formula; space group; method; lattice parameter a [angstrom]; cell length b [angstrom]; c-axis length [angstrom]
AuCuAl; Ama2; r2SCAN; 4.496; 4.649; 8.242